Computed values

We ran r²SCAN on ordered Mg0.75Hg0.25SO4 (P-4m2) and found that its volume is 11.0 Å³ per atom.
We ran HSE on As2CaIn2 (P63/mmc) and found that its computed least direct gap is 0.47 eV and its computed band gap with spin-orbit coupling is 0.45 eV.
When I3OPa (C2/m) is calculated with r²SCAN+rVV10, the density is 5.99 g/cm³, the energy above competing phases is -28 meV/atom and the cohesive energy is 4.71 eV/atom.
We ran r²SCAN on a (01-12) slab of In2PdPt (P-3m1) and found that its surface energy is 0.96 J/m².
When a (102) slab of AlLi2O4Pr (I-42m) is calculated with LDA, the surface energy is 1.41 J/m².
We ran DD-r²SCANH with spin-orbit coupling on Ag2BeSnO4 (I-4) and found that its computed band gap is 1.81 eV.
We ran r²SCAN on the (120) surface of CdZnSiO4 (Pnma) and found that its ionization energy is 6.45 eV.
When AsLa2N (R-3m) is calculated with r²SCAN+rVV10, the density is 6.51 g/cm³, the energy above competing phases is 164 meV/atom, the cohesive energy is 5.63 eV/atom and the states at Fermi level is 0.07 per eV per atom.
When ordered Cs0.5K1.5SnCl4 (P1) is calculated with r²SCAN+rVV10, the density is 2.92 g/cm³, the energy above competing phases is 27 meV/atom and the cohesive energy is 3.34 eV/atom.
We ran HSE on B2O6V3 (Pnnm) and found that its computed least direct gap is 3.65 eV, its density is 4.13 g/cm³ and its energy above competing phases is 20 meV/atom.
We ran r²SCAN on CuNiSb2 (P-3m1) and found that its formation energy is -0.13 eV per atom.
We ran HSE06+D3 on wurtz-stannite CdLi2S4Sn and found that its computed band gap is 3.20 eV. When it is measured, the band gap is 3.26 eV (orthorhombic).
We ran r²SCAN on Li2Mg5Ga4Te12 (Pc) and found that its volume is 32.2 Å³ per atom.
When the (40-3) surface of CuNi4O5 (C2/m) is calculated with r²SCAN+U, the surface energy is 1.04 J/m².
We ran r²SCAN+rVV10 on AlSbTeZn (Cc) and found that its magnetic moment is 0.00 μB per atom.
We ran HSE on TaNbO5 (Pmc21) and found that its computed least direct gap is 3.38 eV.
When the (001) surface of Sr4Ru7Sb8 (C2/m) (slab: large) is calculated with RPBE, the adsorption energy of H by RPBE is -0.06 eV, the adsorption energy of CH3 by RPBE is 0.76 eV and the adsorption energy of H less that of CH3 by RPBE is -0.81 eV.
We ran r²SCAN on Dy3Pt7Ge4 (C2/m) and found that its elongation of the equilibrium shape is 1.05, its flatness of the equilibrium shape is 1.09, its share of the equilibrium shape on its main form of face is 28 %, its mean surface energy of the equilibrium shape is 1.23 J/m², its formation energy of a 5 nm particle is -0.847 eV per atom and its sphericity of the equilibrium shape is 0.93.
When AsSe2 (P21/c) is calculated with r²SCAN+rVV10, the density is 5.01 g/cm³, the energy above competing phases is 14 meV/atom and the cohesive energy is 2.91 eV/atom.
We ran HSE on Mg5O9Zn4 (C2/m) and found that its computed least direct gap is 4.80 eV.
We ran r²SCAN on Ba2F7HMo2O5 (P1) and found that its formation energy is -2.90 eV per atom.
When Bi2C4O6 (C2/m) is calculated with r²SCAN+rVV10, the volume is 13.5 Å³ per atom.
We ran r²SCAN+rVV10 on BeHgTe3Zn (Pmn21) and found that its magnetic moment is 0.00 μB per atom.
When MnAs2O6 (P63/mcm) is calculated with r²SCAN+U, the volume is 10.6 Å³ per atom.
We ran HSE on potassium niobium oxide (KNbO3) (Amm2) and found that its computed band gap is 3.42 eV.
We ran r²SCAN+rVV10 on Ag8Li2Mg5Pb5S20 (I-4) and found that its shear modulus is 33 GPa and its Young's modulus is 85 GPa.
When the (100) surface of NiZnP (P4/nmm) (no spin) is calculated with r²SCAN, the work function is 4.80 eV.
When a (110) slab of Ir2OSnTi3 (Fd-3m) is calculated with r²SCAN, the work function is 4.34 eV.
We ran r²SCAN on TlCu4Ni2Se4 (C2/m) and found that its magnetic moment is 0.00 μB per atom.
When the (0001) surface of Ba9W7O27 (R-3m) is calculated with r²SCAN, the adsorption energy of whole H2 in r2SCAN is -0.07 eV.
We ran r²SCAN+U on MnTiV4O14 (R-3) and found that its computed band gap is 1.97 eV.
We ran r²SCAN+rVV10 on Rh3SbTe2 (Cmcm) and found that its volume is 19.5 Å³ per atom.